Computed values

Formula, Symmetry, System, Method, Remark, Result
monoclinic hafnium dioxide, P21/c, "F–Lu complex (F_O–Lu_Hf), charge 0, on the O site with 3 Hf at 2.04 to 2.14 Å, atom: F with 2 Hf at 2.11 to 2.25 Å, 1 Lu at 2.22 Å and 3 O at 2.50 to 2.74 Å, part of the defect", r2SCAN ΔSCF, "such values missed their lab check, which had only other elements", ΔE_B(F 1s) relative to F_O (q = +1) -0.34 eV; initial-state F 1s binding-energy shift with respect to the F_O defect with charge +1 -0.39 eV; final-state screening term in ΔE_B(F 1s) relative to F_O(q = +1) 0.05 eV
magnesia (MgO), -, "Os dopant on a Mg site, total spin moment of 0 μB in the 0 charge state and 1 μB in the -1 charge state", HISS + one-dimensional multiphonon theory with HSE06 coupling, "such values missed their lab check badly, and real capture can be far faster", "electron trapping cross-section at 300 K, direct multiphonon mechanism, trap charge 0 before capture 4e-18 cm²"
monoclinic arsenic(III) selenide (As2Se3), C2/m, "Re dopant on an As site, 4i Wyckoff site, 6 Se neighbours, mean distance 2.68 Å", hybrid DFT (HSE06), this charge state isn't settled, minimum Re–Se interatomic distance in charge state +4 2.30 Å; displacement of Re from the lattice site in charge state +4 0.10 Å; minimum Re–Se interatomic distance in charge state +2 2.43 Å; displacement of Re from the lattice site in charge state +2 0.11 Å; minimum Re–Se interatomic distance in charge state +1 2.49 Å; displacement of Re from the lattice site in charge state +1 0.15 Å
non-crystalline In–Ga–Zn oxide with [In]:[Ga]:[Zn] = 1:1:4, -, "O atom (bonded to 2 In and 2 Zn; 2.39 Å from the defect) at an O vacancy with one H 4.2 Å away (charge -1; as H on metal; the missing O was bonded to 1 In and 3 Zn; the metals nearest to the vacant site are Ga at 1.5 Å, In at 1.8 Å, Zn at 2.5 Å, Zn at 2.6 Å and Zn at 3.3 Å)", HSE06 on r2SCAN geometries, "such values missed their lab check; a learned potential made the glass; metals trap two of the electrons, and in HSE06 such forms are almost never as stable as charge +1", ¹⁷O C_Q -3.90 MHz
LaF3(0001), -, "ligand transfer F* + Ga(CH3)3 → CH3* + GaF(CH3)2, which hands CH3 to a top La atom (originally bonded to 9 F), lateral cell area of 1.33 nm²", ωB97M-V//r2SCAN+rVV10, not checked against measurements, "adsorption energy of the unreacted molecule (negative = exothermic) -1.07 eV; reaction energy from the separated reactants to the adsorbed products, before desorption 0.64 eV"
interstitial H near the interface of GeO2 on Ge(001), -, "5.0 Å into the amorphous GeO2 from interface 1, bonded to 1 O at charge +1, bonded to 1 O at charge -1", hybrid DFT (HSE06), "one site in one model; the H stays a proton, with its electrons on the stack's own atoms; this method missed its lab check", "isotropic HFCC (73Ge) of the atom with the largest spin population, charge state 0 -856.4 MHz"
an extra Ru atom in amorphous SrTiO3, -, "charge +2, mean over cells", PBEsol on r2SCAN geometries, not checked against measurements; a learned potential made the glass; an electronic state is unsure; a lower path may be missing, diffusion barrier for 10 Å of travel starting at the global-minimum site 2.73 eV
beta-silicon nitride, -, "Rh interstitial, charge +2, spin 1/2, about Ci symmetry, nucleus: Si with 4 N at 1.70 to 1.78 Å, 2.81 Å from the atom with the most spin, mean of 2 alike", PBEsol on HSE06 geometries, -, net unpaired spin inside the atomic Voronoi polyhedron 0.000 electrons
amorphous SiO2 with one OH group to six Si (modelled as Si36O75H6), -, "one NO molecule, at one cell's lowest site, centred 3 Å from the nearest atom of the undisturbed glass, closest contact N to O 3.00 Å", r2SCAN+rVV10, not checked against measurements; the glass is a bond-switching model; the search can miss sites where the gas takes an electron or reacts, "dissolution energy (referenced to the free gas, negative if favorable) -0.36 eV; change in zero-point energy on dissolution 0.03 eV"
the reaction Rh(acac)(CO)2* → Rh(CO)2* + acac* on Rh(211) precovered with 1.7 acac per nm², -, "1.78 nm² cell, acac: acetylacetonate", r2SCAN+rVV10//rev-vdW-DF2, the same calculation in rev-vdW-DF2 missed its lab check on clean surfaces' barriers; the slab's lower magnetic state isn't used, activation energy (E_a) relative to the adsorbed reactant state 0.39 eV
clean (10-10) surface of AlN, -, "surface Al atom (bonded to 3 N, and to Cl of the adsorbate; level with the adsorbate-free surface's top heavy atom; one of 2 alike) beside the adsorbed product of the step Si2Cl6 → SiCl3* + SiCl3* (SiCl3 = trichlorosilyl), θ = 1.08 nm⁻²", PBEsol ΔSCF on r2SCAN+rVV10 geometries, "its lab check passed, but had no case like this; the product may have lower forms", E_B(Al 2p3/2) − E_B(substrate Al 2p3/2) 0.43 eV
gaseous CoEt(CO)4, -, name: tetracarbonyl(ethyl)cobalt, G0W0@ωB97X-D3(BJ)//ωB97X-D3(BJ), not checked against measurements, "binding energy of occupied level 13 counted down from the HOMO, degenerate levels counted once 17.0 eV; binding energy of occupied level 14 counted down from the HOMO, degenerate levels counted once 19.0 eV; binding energy of occupied level 15 counted down from the HOMO, degenerate levels counted once 19.6 eV; binding energy of occupied level 16 counted down from the HOMO, degenerate levels counted once 20.2 eV; binding energy of occupied level 17 counted down from the HOMO, degenerate levels counted once 23.9 eV; binding energy of occupied level 18 counted down from the HOMO, degenerate levels counted once 35.1 eV"
bare TiN(100) modified by 3:1 F-for-N replacement (1.4/nm²), -, "recoil ejection of TiF from the surface, outward normal recoil of the entire TiF group, E = 8.397 eV (4 Ti-N + 1 Ti-F bonds to the substrate, Ti depth 1.79 Å from the topmost atom), 0.71 nm² lateral cell, 0 K, 1 trajectory", r2SCAN molecular dynamics, -, magnetic moment summed over the atomic spheres of the TiF at 10.41 fs 0.00 μB; magnetic moment summed over the atomic spheres of the TiF at 22.28 fs 0.73 μB; magnetic moment summed over the atomic spheres of the TiF at 35.51 fs 1.29 μB; magnetic moment summed over the atomic spheres of the TiF at 50.51 fs 1.58 μB; magnetic moment summed over the atomic spheres of the TiF at 70.16 fs 1.84 μB; magnetic moment summed over the atomic spheres of the TiF at 92.61 fs 1.89 μB
Zn substituting for W in amorphous Ta40W35Si25, -, site-averaged, PBEsol on r2SCAN geometries, not checked against measurements; a learned potential made the glass; only 1 site gave a value; sites were chosen for an easy hop of the host's atom, attractive interaction energy with a neighbouring W vacancy (negative if repulsive) 0.22 eV; activation barrier for a jump into an adjacent vacant W site 1.93 eV; vacancy-hop activation energy relative to W self-diffusion (migration barrier difference minus binding energy) -1.02 eV
3C-silicon carbide, -, "C–vacancy complex (C_Si–V_Si), 3C polytype, charge -1, spin 3/2, about Cs symmetry, nucleus: Si with 4 C at 1.83 to 1.94 Å, 3.51 Å from the atom with the most spin, mean of 2 alike", PBEsol on HSE06 geometries, the isotropic part lacks core polarization, ²⁹Si isotropic hyperfine coupling constant 6.25 MHz; ²⁹Si anisotropic HFCC A_aniso (A∥ = A_iso + 2A_aniso) -0.22 MHz
Ga2O3 in the amorphous state, -, "O atom (bonded to 3 Ga; 2.45 Å from the defect) at an O vacancy (charge 0; the missing O was bonded to 3 Ga; nearest metals Ga at 1.4 Å, Ga at 1.7 Å, Ga at 2.5 Å, Ga at 3.3 Å and Ga at 3.4 Å)", DFT (r2SCAN), such values missed their lab check; a learned potential made the glass, ¹⁷O C_Q 6.27 MHz; EFG tensor asymmetry 0.69
*Al(CH3)3 decomposition to *Al(CH3)2 + *CH3 over the Al-terminated (110) facet of Al3Ta already covered by 17.9 Ta adatoms per nm², -, simulation cell of 1.4 nm² in the surface plane, harmonic transition-state theory on r2SCAN+rVV10//rev-vdW-DF2, "the same calculation in rev-vdW-DF2 missed its lab check on clean surfaces' barriers; no saddle, as the path falls straight to the products", "log10 k_b (s⁻¹ per site, unit coverages) at 300 °C 1.6; log10 γ at 300 °C, γ = reaction probability per gas-surface collision 0.0"
CuAu-I ordered InGaAs2, P-4m2, "Sn on In's site next to a vacancy of As, In and Ga in alternate (001) planes (the real alloy is mostly random), charge 0, atom: In with 3 As at 2.71 to 2.93 Å, 1 Ga at 2.90 Å and 1 Sn at 3.23 Å, 1.8 Å from the defect", r2SCAN ΔSCF, "such values missed their lab check, which had only other elements; one k-point can split like atoms by about 0.3 eV", In 3d core-level binding energy shift from the defect-free crystal -0.10 eV; initial-state contribution to the In 3d core-level shift relative to the perfect crystal 0.04 eV; final-state term of the In 3d CLS (referenced to the defect-free bulk) -0.14 eV
"adsorbed HBr on the hydroxylated (001) surface of monoclinic ZrO2, with 7.5 bridging OH groups per nm²", -, "molecular adsorbate, areal density 0.93 nm⁻²", RPBE-D3//r2SCAN+rVV10, "not checked against measurements; at best metastable, as a reacted form is lower in r2SCAN+rVV10", E_ad (negative values indicate attraction to the surface) -0.40 eV
Mo(110)/w-Al0.67Sc0.33N(0001)/Mo(110) capacitor in short circuit, -, "8 cation planes thick, ordered alloy with zigzag chains of the rarer cation, bcc Mo strained to fit the film, abrupt single-domain model, with 1/3 N removed for each outermost cation at its top interface, polarized toward the top interface", RPBE on r2SCAN+rVV10 geometries, not checked against measurements, "ΔΦ_Bn (top interface, vs. stoichiometric interface) -0.37 eV"
"Ru/o-ZrO2/Ru stack in short circuit ((111)-oriented Pca2_1 film, (0001)-oriented metal)", -, "6 cation planes thick, hcp Ru strained to fit the film, abrupt single-domain model, polarization counted from cubic fluorite, with 1 O removed for each outermost cation at its top interface, polarized toward the top interface, planes counted from the interface that the polarization points away from", r2SCAN+rVV10, not checked against measurements, "polar cation–anion offset (out of plane, cation plane no. 1) 0.13 Å; polar cation–anion offset (out of plane, cation plane no. 2) 0.16 Å; polar cation–anion offset (out of plane, cation plane no. 3) 0.15 Å; polar cation–anion offset (out of plane, cation plane no. 4) 0.15 Å; polar cation–anion offset (out of plane, cation plane no. 5) 0.14 Å"
cubic gallium antimonide (GaSb), F-43m, "substitutional S on the Sb site at the Sb-core 30° Shockley partial, Burgers vector 1/6⟨112⟩, line along ⟨110⟩, glide plane (111), core structure: glide set, with its core atoms paired along the line, one defect per 17.3 Å of line", DFT (r2SCAN), "this method missed its lab check in Si; includes the potential of a charged line, which depends on the cell", binding energy to the dislocation (positive = attractive) at a Fermi level 0.09 eV above the VBM 0.55 eV; binding energy to the dislocation (positive = attractive) at a Fermi level 0.36 eV above the VBM 1.09 eV
fluorine substituting for oxygen in amorphous InGaZnO4, -, "fourfold-coordinated O site, originally 1.90 Å from Ga, 2.13 Å from Zn, 2.18 and 2.25 Å from two In", HISS, a learned potential made the glass; not checked against measurements; one site in one model, "Fermi level, counted upwards from the conduction band minimum, at which the ion takes two electrons and parts into a neutral O vacancy and a distant ion (charge +1) 0.37 eV"
CHCHCHCHC* → CCHCHCHC* + H* step on the (101) face of Al/Cu-terminated θ-CuAl2, -, -, r2SCAN+rVV10//rev-vdW-DF2, not checked against measurements, energy of reaction with all species adsorbed separately 0.19 eV
hexagonal tantalum disilicide (TaSi2), P6222, "freestanding 0.66-nm-thick (0001)-oriented thin film, number of atomic layers: 3, T: 300 K, transport axis: [10-10]", PBEsol + non-self-consistent spin-orbit coupling on rescaled r2SCAN geometries, not checked against measurements, ballistic electrical conductance per unit transverse length 5.72 G₀/nm; ballistic conductance per unit area 0.678 ×10¹⁵ S/m²; area-normalized ballistic conductance relative to bulk 1.89; CRTA conductivity divided by the bulk value at identical τ 1.53
a-GaZnO (Ga:Zn = 2:1), -, "Ga atom (neighbours O at 1.81, 1.83, 1.86 and 1.87 Å; nearest metal Zn at 3.13 Å; 6.2 Å from the defect) at an O vacancy holding one H (charge 0; as H on metal; the missing O was bonded to 2 Ga and 1 Zn; nearest metals Ga at 1.8 Å, Ga at 1.8 Å, Zn at 2.2 Å, Ga at 3.0 Å and Zn at 3.1 Å)", DFT (r2SCAN), not checked against measurements; a learned potential made the glass; this method's Ga and In couplings were 30 to 70% too small in two measured radicals; the isotropic part lacks core polarization; this form is never the stable one in HSE06, ⁶⁹Ga Fermi-contact hyperfine constant 47.7 MHz; ⁶⁹Ga principal HFCC (smallest in magnitude) 46.0 MHz; intermediate-magnitude principal value of the ⁶⁹Ga hyperfine tensor 46.4 MHz; ⁶⁹Ga HFC tensor principal value of greatest magnitude 50.8 MHz
O vacancy with added 2 H near the interface of HfO2/SiO2 on Si(001), -, "0.1 Å into amorphous SiO2 from interface 1, the upper Si(001) face against SiO2", hybrid DFT (HSE06), one site in one model, net spin moment of the cell at charge 0 0.00 μB
gaseous MoO2(NH2)2, -, name: diamidodioxomolybdenum, binary-encounter-Bethe (BEB) theory on G0W0 levels//ωB97X-D3(BJ), not checked against measurements, "σ_ion (total, electron impact, 10 eV) 0.0136 Å²; σ_ion (total, electron impact, 12 eV) 0.392 Å²; σ_ion (total, electron impact, 15 eV) 1.68 Å²; σ_ion (total, electron impact, 20 eV) 4.47 Å²; σ_ion (total, electron impact, 30 eV) 8.46 Å²; σ_ion (total, electron impact, 50 eV) 12.1 Å²"
"fully H-terminated diamond(111), one H per top-layer C", -, "Hf atom (in Cl3Hf; bonded to 3 Cl, and to C of the surface) of the adsorbed product of the step C-H* + HfCl4 → C-HfCl3* + HCl, θ = 1.14 nm⁻²", r2SCAN on r2SCAN+rVV10 geometries, the product may have lower forms, net Bader charge of the hafnium atom in the ground state 2.26 e
a-GaZnO (Ga:Zn = 5:1), -, "O atom (bonded to 2 Ga and 1 Zn; 3.28 Å from the defect) at an O vacancy (charge 0; the missing O was bonded to 3 Ga; nearest metals Ga at 1.4 Å, Ga at 1.6 Å, Ga at 2.6 Å, Ga at 3.3 Å and Ga at 3.3 Å)", DFT (r2SCAN), not checked against measurements; a learned potential made the glass; includes a lasting rearrangement of the glass; with the core hole its sign may differ, initial-state O 1s core-level binding energy shift relative to the O average in the defect-free film 0.30 eV; change in the atom's initial-state O 1s binding energy on introducing the defect -0.28 eV
polar Pca2₁ phase of Hf0.5Zr0.5O2 with 3.12 cat.% Ba and compensating vacancies on 1.56% of O sites, -, "epitaxial constraint: polar phase (001), biaxial strain -3%, orientation of lowest energy for this phase, 1 SQS, Zr16Hf15BaO63", r2SCAN+rVV10, not checked against measurements, relative energy with respect to the ferroelectric Pca2_1 film -61.2 meV per formula unit
"CH2CH* → C2H2* + H* elementary reaction on Si-terminated ZrSi2 ((021) facet, axes c < a < b)", -, -, rev-vdW-DF2, not checked against measurements, energy of reaction with all species adsorbed separately 0.07 eV